When SnY$_{2}$As in Cmcm, #63 is calculated with r2SCAN+rVV10 (remark: metallic, and in good metals electrons carry most of the heat), the bulk over shear modulus is 1.65, the longitudinal sound speed is 4.81 km/s, the transverse sound speed is 2.79 km/s, the mean sound speed is 3.09 km/s, the Debye temperature is 311 K and the minimum lattice thermal conductivity is 0.66 W/(m K).

When SrMg8Al4 in I4/mmm is calculated with r2SCAN, the field gradient Vzz (Sr) is -1.59 ×10²¹ V/m², the field gradient's asymmetry (Sr) is 0.00, the quadrupole coupling size (Sr) is 11.7 MHz, the highest NQR line (Sr) is 1.95 MHz, the field gradient Vzz (Al) is -0.57 ×10²¹ V/m² and the field gradient's asymmetry (Al) is 0.83.

When SrTiF$_{6}$·2H$_{2}$O in P2$_{1}$/c, #14 is calculated with r2SCAN, the field gradient Vzz (Sr) is 2.49 ×10²¹ V/m², the field gradient's asymmetry (Sr) is 0.23, the quadrupole coupling size (Sr) is 18.3 MHz, the highest NQR line (Sr) is 3.04 MHz, the field gradient Vzz (Ti) is 1.05 ×10²¹ V/m² and the field gradient's asymmetry (Ti) is 0.38.

We ran r2SCAN on PuSn3 in Pm-3m and found that its largest spin moment within a sphere is 5.26 μB.

When KCs$_{2}$IF$_{8}$ in I$\bar{4}$m2, #119 is calculated with r2SCAN, the distance to the next valence band is 0.73 eV.

When V2Br3Cl3 in P1 is calculated with r2SCAN+U+rVV10, the electron density of states mass is 27 m_e, the effective density of conduction states at 300 K is 3.5e+21 per cm³, the distance to the next conduction band of its spin is 0.00 eV, the hole mass is 5.6 m_e, the hole density of states mass is 10 m_e and the effective density of valence states at 300 K is 8.1e+20 per cm³.

When ScPt2Si3 in C2/m is calculated with r2SCAN, the resistivity times mean free path along worst axis is 58.3 ×10⁻¹⁶ Ω m².

When monoclinic KPb2CeBr8 in P2/m, #10 is calculated with HSE06, the calculated least direct gap is 3.92 eV.

We ran r2SCAN on Zn$_{2}$CuPt$_{2}$Ti$_{2}$Mg in P$\bar{4}$m2, #115 and found that its states at the Fermi level per eV per atom of its element (Ti 3d) is 1.48, its states at the Fermi level per eV per atom of its element (Pt 5d) is 0.14, its states at the Fermi level per eV per atom of its element (Cu 3d) is 0.28 and its states at the Fermi level per eV per atom of its element (Zn 3d) is 0.009.

We ran r2SCAN on Zn$_{3}$AuSc$_{2}$ in Pmm2, #25 and found that its formation energy is -0.5 eV per atom.

We ran r2SCAN on Bi$_{2}$Ni$_{4}$Zr$_{3}$Sb$_{2}$ in I$\bar{4}$2m, #121 and found that its r2SCAN gap without the coupling is 0.58 eV.

We ran r2SCAN on Hf3Cu2Ga4 in C2/m and found that its interband ε2 (0.5 eV) is 39, its interband ε2 (0.75 eV) is 28, its interband ε2 (1 eV) is 25, its interband ε2 (1.25 eV) is 22, its interband ε2 (1.5 eV) is 22 and its interband ε2 (2 eV) is 18.

We ran r2SCAN+U+rVV10 on MnFrBr$_{3}$ in P6$_{3}$/mmc, #194 and found that its nearest neighbours (Mn–Br) is 2.69 Å and its nearest neighbours (Fr–Br) is 3.82 Å.

When GaCuPt$_{2}$Sr in I$\bar{4}$m2, #119 is calculated with r2SCAN, the permittivity at 633 nm (ε1) is -0.08 and the permittivity at 633 nm (ε2) is 16.

We ran r2SCAN on V$_{2}$SnO$_{6}$ in P$\bar{3}$1m, #162 and found that its shear modulus is 114 GPa, its Young's modulus is 292 GPa, its Poisson ratio is 0.28, its density is 5.62 g/cm³, its hydrostatic bulk modulus is 224 GPa and its universal anisotropy index is 0.13.

We ran r2SCAN on Zr$_{3}$HfBN$_{3}$ in Pm$\bar{3}$m, #221 and found that its absorption of a small sphere in water (400 to 700 nm) is 26 μm²/μm³ and its absorption of a small sphere in water (700 to 1350 nm) is 8.8 μm²/μm³.

We ran r2SCAN on Al$_{2}$ZnCuLa in Imm2, #44 and found that its volume is 19 Å³ per atom.

We ran r2SCAN+rVV10 on HfZrBiSb in P-6m2 and found that its interband ε2 (3 eV) is 17 and its interband ε2 (5 eV) is 11.

We ran HSE06 on C$_{32}$H$_{30}$Si$_{2}$ in P$\bar{1}$, #2 and found that its calculated least direct gap is 1.01 eV and its calculated band gap with spin-orbit coupling is 0.91 eV.

We ran r2SCAN shifted to the HSE06 gap on RaBF$_{4}$Cl in Pmn2$_{1}$, #31 and found that its refractive index at long wavelengths is 1.55, its electronic permittivity is 2.40, its refractive index at 589 nm is 1.56, its birefringence at long wavelengths is 0.009, its birefringence at 589 nm is 0.010 and its Abbe number is 69.

When AlCsH$_{2}$ in Cmcm, #63 is calculated with r2SCAN, the electron mass within layers is 0.22 m_e, the electron density of states mass is 0.54 m_e, the effective density of conduction states at 300 K is 9.9e+18 per cm³, the distance to the next conduction band is 0.72 eV, the hole mass is 0.34 m_e and the hole mass within layers is 0.23 m_e.

We ran r2SCAN on LaIr4Sn6 in I-42m and found that its volume is 22 Å³ per atom.

We ran r2SCAN on Sc$_{2}$La$_{2}$Si$_{2}$O in I4/mmm, #139 and found that its permittivity at 633 nm (ε1) is 3.3 and its permittivity at 633 nm (ε2) is 15.

We ran r2SCAN on PuClF in P$\bar{6}$m2, #187 and found that its hole mass (along c) is 8.2 m_e.